Calculated properties

Formula & Symmetry & Case & Method & Remark & Result \\
\hline
Sb2S3 & - & sheet, -0.5% biaxial strain in its plane & GGA-PBEsol & - & strain-induced change in total energy 0.443 meV atom⁻¹; mean in-plane 2D stress (positive = tensile) -0.527 N/m \\
tetragonal Mo2N & No. 141 & +1.5% uniaxial strain along [100], other dimensions held & MACE-MPA-0 (machine-learned potential) & - & strain-induced change in total energy 4.788 meV atom⁻¹; stress along the uniaxial loading direction (positive for tension) 8.100 GPa \\
Ga3AlP3As & Cm & +1.6% biaxial strain in the (001) plane & GGA-PBE & - & strain-induced change in total energy 3.990 meV atom⁻¹; mean in-plane stress (negative in compression) 1.899 GPa \\
tetragonal MgZnO2 & No. 115 & -1% biaxial strain in the (001) plane & SevenNet-l3i5 (machine-learned potential) & - & strain-induced change in total energy 0.761 meV atom⁻¹; mean in-plane stress (negative in compression) -1.006 GPa \\
TaNbCN & P63mc & -1.6% biaxial strain in the (0001) plane & PET-OMat-S (machine-learned potential) & - & strain-induced change in total energy 9.109 meV atom⁻¹; mean in-plane stress (negative in compression) -8.081 GPa \\
zincblende SiGe & - & +2% uniaxial strain along [111] & Tersoff (force field) & - & strain-induced change in total energy 4.280 meV atom⁻¹; stress along the uniaxial loading direction (positive for tension) 3.208 GPa \\
monoclinic HfZrS4 & No. 12 & +1% biaxial strain in the (100) plane, other dimensions held & PET-OMat-S+D3(BJ) (machine-learned potential) & - & strain-induced change in total energy 2.164 meV atom⁻¹; mean in-plane stress (negative in compression) 1.601 GPa \\
rhombohedral TlGaSeTe & No. 160 & +3.6% shear strain between [1-100] and [0001] & r²SCAN+rVV10 & doubtful: it includes the strain energy of another functional's geometry & strain-induced change in total energy 2.070 meV atom⁻¹ \\
rhombohedral In3GaO6 & No. 146 & -1.6% biaxial strain in the (10-10) plane & GGA-PBEsol & - & strain-induced change in total energy 5.287 meV atom⁻¹; mean in-plane stress (negative in compression) -4.193 GPa \\
orthorhombic Mo2C & No. 60 & -0.5% biaxial strain in the (001) plane & MACE-MPA-0 (machine-learned potential) & - & strain-induced change in total energy 0.945 meV atom⁻¹; mean in-plane stress (negative in compression) -2.415 GPa \\
tetragonal TaNbV2O10 & No. 75 & +0.8% uniaxial strain along [001] & SevenNet-0 (machine-learned potential) & - & strain-induced change in total energy 0.231 meV atom⁻¹; stress along the uniaxial loading direction (positive for tension) 0.652 GPa \\
In3GaN4 & Cm & +2.4% biaxial strain in the (001) plane, other dimensions held & GGA-PBE & - & strain-induced change in total energy 15.11 meV atom⁻¹; mean in-plane stress (negative in compression) 6.409 GPa \\
monoclinic B2NP & No. 8 & +1.2% uniaxial strain along [001] & SevenNet-0+D3(BJ) (machine-learned potential) & - & strain-induced change in total energy 1.061 meV atom⁻¹; stress along the uniaxial loading direction (positive for tension) 3.050 GPa \\
wurtzite MgTe & P63mc & -2.4% biaxial strain in the (0001) plane & SevenNet-0+D3(BJ) (machine-learned potential) & - & strain-induced change in total energy 7.175 meV atom⁻¹; mean in-plane stress (negative in compression) -1.574 GPa \\
orthorhombic WHfSi2O8 & No. 44 & -1% biaxial strain in the (001) plane & GGA-PBEsol & - & strain-induced change in total energy 3.088 meV atom⁻¹; mean in-plane stress (negative in compression) -4.729 GPa \\
orthorhombic GeSi2N4 & No. 74 & +1.12% shear strain between [010] and [001] & MACE-MPA-0 (machine-learned potential) & - & strain-induced change in total energy 1.122 meV atom⁻¹; τ 3.557 GPa \\
trigonal Sn2Ge5Si & No. 156 & +2.25% uniaxial strain along [0001] & GFN1-xTB (tight binding) & - & strain-induced change in total energy 4.087 meV atom⁻¹; stress along the uniaxial loading direction (positive for tension) 2.151 GPa \\
orthorhombic PtNiGe2 & No. 26 & +2.4% biaxial strain in the (001) plane, other dimensions held & PET-MAD-S 1.6 (machine-learned potential) & - & strain-induced change in total energy 13.64 meV atom⁻¹; mean in-plane stress (negative in compression) 5.687 GPa \\
orthorhombic Sn5ZnO6 & No. 25 & -1% uniaxial strain along [010] & PBE+D3(BJ) & - & strain-induced change in total energy 0.109 meV atom⁻¹; stress along the uniaxial loading direction (positive for tension) -0.186 GPa; hole eff. mass (directional harmonic avg.) 1.001 m0 \\
monoclinic Ga5AlP6 & No. 6 & +3% biaxial strain in the (001) plane & GFN1-xTB (tight binding) & - & strain-induced change in total energy 17.57 meV atom⁻¹; mean in-plane stress (negative in compression) 4.008 GPa \\
orthorhombic VOF3 & No. 30 & +0.75% biaxial strain in the (100) plane & PBE+D3(BJ) & - & strain-induced change in total energy -0.309 meV atom⁻¹; mean in-plane stress (negative in compression) 0.170 GPa \\
trigonal In5GaN6 & No. 156 & +1.5% biaxial strain in the (0001) plane & PET-OMat-S (machine-learned potential) & - & strain-induced change in total energy 5.184 meV atom⁻¹; mean in-plane stress (negative in compression) 3.484 GPa \\
orthorhombic PdPt2Te3 & No. 36 & -2% biaxial strain in the (001) plane & GGA-PBE & doubtful & strain-induced change in total energy 9.147 meV atom⁻¹ \\
CdZnS2 & P-4m2 & +2.25% biaxial strain in the (001) plane, other dimensions held & MACE-MPA-0 (machine-learned potential) & - & strain-induced change in total energy 8.520 meV atom⁻¹; mean in-plane stress (negative in compression) 2.483 GPa \\
rhombohedral MnFe2Al & No. 166 & -2% biaxial strain in the (11-20) plane & SevenNet-l3i5+D3(BJ) (machine-learned potential) & - & strain-induced change in total energy 11.12 meV atom⁻¹; mean in-plane stress (negative in compression) -8.301 GPa \\
WTe2 & - & sheet, +1.6% biaxial strain in its plane & CHGNet 0.3.0 (machine-learned potential) & - & strain-induced change in total energy 2.887 meV atom⁻¹; mean in-plane 2D stress (positive = tensile) 0.706 N/m \\
MnCo2 & P-3m1 & +1% uniaxial strain along [1-100] & PET-OMat-S (machine-learned potential) & - & strain-induced change in total energy 1.090 meV atom⁻¹; stress along the uniaxial loading direction (positive for tension) 3.246 GPa \\
rhombohedral BaCaF4 & No. 166 & +1% biaxial strain in the (0001) plane & GGA-PBE & - & strain-induced change in total energy 0.674 meV atom⁻¹; mean in-plane stress (negative in compression) 0.906 GPa \\
ScAlO3 & C2/m & -0.75% biaxial strain in the (001) plane & GGA-PBE & - & strain-induced change in total energy 1.250 meV atom⁻¹; mean in-plane stress (negative in compression) -2.451 GPa \\
wurtzite HgS & P63mc & -3.6% uniaxial strain along [11-20], other dimensions held & BLYP & - & strain-induced change in total energy 7.877 meV atom⁻¹; stress along the uniaxial loading direction (positive for tension) -2.460 GPa \\
tetragonal V3PdCu3Mg & No. 99 & +2.4% biaxial strain in the (001) plane & GGA-PBEsol & - & strain-induced change in total energy 4.853 meV atom⁻¹; mean in-plane stress (negative in compression) 2.328 GPa \\
monoclinic SnPbSeTe & No. 11 & +2.4% biaxial strain in the (100) plane & GGA-PBEsol & doubtful & strain-induced change in total energy 8.777 meV atom⁻¹ \\